First-principles data

Within r²SCAN+rVV10, Al2TeSe (space group P-6m2) is found to have a bulk modulus of 28 GPa.

Within DFT (r2SCAN), VCuAl2 (space group P4/mmm) is found to have a bulk modulus of 125 GPa.